DFT results

crystal & symmetry & method & result \\
\hline
Y$_6$AsTe$_3$Se$_2$ & C2/m, #12 & r²SCAN+rVV10 & interband ε2 (3 eV) 3.5; interband ε2 (5 eV) 8.5 \\
TiMo$_3$ & P2$_1$/m, #11 & r2SCAN & interband ε2 (0.5 eV) 108; interband ε2 (0.75 eV) 56; interband ε2 (1 eV) 57; interband ε2 (1.25 eV) 49; interband ε2 (1.5 eV) 38; interband ε2 (2 eV) 30 \\
Y$_6$SnGe$_2$S$_3$ & C2/m, #12 & r2SCAN & interband ε2 (0.5 eV) 25; interband ε2 (0.75 eV) 14; interband ε2 (1 eV) 13; interband ε2 (1.25 eV) 14; interband ε2 (1.5 eV) 12; interband ε2 (2 eV) 9.6 \\
Mg$_2$Pt$_8$As & P4/mmm, #123 & r2SCAN & interband ε2 (0.5 eV) 58; interband ε2 (0.75 eV) 38; interband ε2 (1 eV) 32; interband ε2 (1.25 eV) 38; interband ε2 (1.5 eV) 47; interband ε2 (2 eV) 29 \\
AgGa$_2$ & P4/mmm, #123 & r2SCAN & interband ε2 (0.5 eV) 22; interband ε2 (0.75 eV) 26; interband ε2 (1 eV) 41; interband ε2 (1.25 eV) 40; interband ε2 (1.5 eV) 34; interband ε2 (2 eV) 25 \\
RhGa$_3$ & P4$_2$/mnm, #136 & r2SCAN & interband ε2 (3 eV) 19; interband ε2 (5 eV) 12 \\
Sr$_2$YS$_3$ & P$\bar{3}$m1, #164 & r2SCAN & interband ε2 (3 eV) 0.34; interband ε2 (5 eV) 3.8 \\
Hf$_3$Rh$_5$ & Cmmm, #65 & r2SCAN & interband ε2 (3 eV) 19; interband ε2 (5 eV) 15 \\
NbRe & Pm$\bar{3}$m, #221 & r2SCAN & interband ε2 (3 eV) 25; interband ε2 (5 eV) 23 \\
CaIrGa$_6$ & P4/mmm, #123 & r2SCAN & interband ε2 (3 eV) 16; interband ε2 (5 eV) 7.6 \\
Y2Ir4Ga3Al & P-4m2 & r2SCAN & interband ε2 (3 eV) 15; interband ε2 (5 eV) 6.6 \\
BiNb3Te3 & P63/m & r²SCAN+rVV10 & interband ε2 (3 eV) 14; interband ε2 (5 eV) 12 \\
BaY$_2$Ag$_3$ & P4/mmm, #123 & r2SCAN & interband ε2 (3 eV) 8.6; interband ε2 (5 eV) 4.1 \\
MgZrRhCu & F$\bar{4}$3m, #216 & r2SCAN & interband ε2 (3 eV) 21; interband ε2 (5 eV) 9.0 \\
VCoNiZn & P4mm & r2SCAN & interband ε2 (3 eV) 26; interband ε2 (5 eV) 8.3 \\
La$_2$IrZn & Amm2, #38 & r2SCAN & interband ε2 (3 eV) 15; interband ε2 (5 eV) 6.7 \\